DFT (r2SCAN) run on GaScAlN₂P [Cm] finished: mean Al NN distance = 1.848 Å, mean Sc NN distance = 2.127 Å
DFT (r2SCAN) run on Ce₂Ni₂Al₃Si₅ (cerium nickel aluminum silicide) [Cm] finished: mean Al NN distance = 2.346 Å, mean Si NN distance = 2.487 Å